Simulation summary

Q: What does r2SCAN give for LaAuS2 (space group Pbcm)?
A: The length of lattice vector a is 6.343 Å, the lattice parameter b is 7.390 Å and the cell length c is 7.868 Å.